Calculated properties

A (001) slab of Y-Ir-Zn compound YIrZn2 [No. 63] was studied in DFT (r2SCAN), where its surface energy γ equals 1.20 J/m^2.

Within DFT (PBEsol), a (100) slab of cobalt silicide CoSi4 [No. 139] (spin polarization neglected) is found to have a surface energy γ of 1.42 J/m^2.